With r2SCAN+rVV10, we obtain for Al,Ga-codoped t-Hf0.5Zr0.5O2 (P42/nmc) with 3.12% Al and 3.12% Ga on the cation sublattice and 1.56% of O sites vacant for charge compensation (fully relaxed, single Hf15Zr15AlGaO63 SQS) (remark: the tetragonal cell is distorted, and is tetragonal only on average; the atoms moved further after the cell was relaxed, which leaves some stress) an effective CN of Al of 4.0, a d_mean(Al), bond length of 1.822 angstrom, an effective CN of Hf of 6.3, a d_mean(Hf), bond length of 2.118 angstrom, an effective CN of Zr of 6.6 and a d_mean(Zr), bond length of 2.145 angstrom. With r2SCAN+rVV10, we obtain for wurtzite Al0.75Sc0.25N with Ca on 12.5% of the cation sites and compensating vacancies on 4.17% of the N sites (stress-free, one quasi-random Al30Sc12Ca6N46 cell) an effective CN of Al of 3.8, a d_mean(Al), bond length of 1.900 angstrom, an effective CN of Ca of 3.5, a d_mean(Ca), bond length of 2.289 angstrom, an effective CN of Sc of 4.0 and a d_mean(Sc), bond length of 2.104 angstrom.